Simulation summary

PET-OMAD-S (machine-learned potential) predicts that a neutral Ge-on-Si antisite (site 2 of 5) in Ge2Si5C (P3m1) (32-atom cell, from the pure elements) has a formation energy of 0.1 eV.
LDA predicts that neutral antisite Ga on the Al sublattice (Ga_Al) (next to 1 P and 3 Sb) in GaAl4P2Sb3 (Imm2) (30 atoms per supercell, pure elements as reference) (remark: doubtful: it includes the strain energy of another functional's geometry) has a formation energy of 0.1 eV.